DFT results

1. monoclinic Ba₂Pd₂P₂H (P2₁, monoclinic): r2SCAN magnetic moment 0.00 μB per atom
2. tetragonal UPoO (P4/nmm, tetragonal): r2SCAN (remark: the magnetic order is undecided) magnetic moment 0.67 μB per atom
3. orthorhombic LaHfRh₂ (Cmcm, orthorhombic): r²SCAN+rVV10 magnetic moment 0.00 μB per atom
4. orthorhombic Ca₃Si₄ (Immm, orthorhombic): r2SCAN magnetic moment 0.00 μB per atom
5. KSiBO4 (P-6): r2SCAN magnetic moment 0.00 μB per atom
6. orthorhombic MgZr₂As₃ (Immm, orthorhombic): r2SCAN magnetic moment 0.00 μB per atom
7. monoclinic AgInSn₂S₆ (C2/m, monoclinic): PBEsol magnetic moment 0.00 μB per atom
8. cubic Mg₂SiS₄ (Fd-3m, cubic): r2SCAN magnetic moment 0.00 μB per atom